Calculated properties

## Cs3RbLi2Sb2 (Pm)
DFT (LDA) results
remark: doubtful: it includes the strain energy of another functional's geometry
excess enthalpy over a mechanical mixture of Cmcm Cs2LiSb and Cmcm Rb2LiSb: 2.61 meV/atom